{"compound": "orthorhombic NaBeAs (sodium beryllium arsenide)", "space_group": "Pnma", "method": "HSEsol", "theoretical least direct gap [eV]": 2.16, "density [g/cm³]": 3.74, "experiment": "NaBeAs (Ni2In type, P63/mmc): density 3.16 g/cm³ (directly measured density)"}
{"compound": "Ba4TiPo3O12", "space_group": "R3", "method": "hybrid DFT (HSE06)", "theoretical least direct gap [eV]": 2.63, "density [g/cm³]": 7.25, "energy above competing phases [meV/atom]": 24}
{"compound": "orthorhombic Li7N2Cl", "space_group": "Cmmm", "method": "r2SCANh", "theoretical least direct gap [eV]": 3.08, "density [g/cm³]": 1.48, "energy above competing phases [meV/atom]": 22}
{"compound": "Tl3SbSe3", "space_group": "R3m", "method": "hybrid DFT (HSE06)", "theoretical least direct gap [eV]": 0.97}
{"compound": "AgBiSeBr2", "space_group": "Cmcm", "method": "HSE06+D3", "theoretical least direct gap [eV]": 1.40, "theoretical band gap with spin-orbit coupling [eV]": 1.02, "density [g/cm³]": 7.05, "energy above competing phases [meV/atom]": 0}
{"compound": "tetragonal AgFrAt2", "space_group": "P4/nmm", "method": "hybrid DFT (HSE06)", "theoretical least direct gap [eV]": 2.33}
{"compound": "monoclinic AuHgSI", "space_group": "P21/m", "method": "r2SCAN+D4", "theoretical least direct gap [eV]": 1.97}
{"compound": "cubic YAlF6 (yttrium aluminum fluoride)", "space_group": "Fm-3m", "method": "r2SCAN0", "theoretical least direct gap [eV]": 10.82, "density [g/cm³]": 3.09, "energy above competing phases [meV/atom]": 41}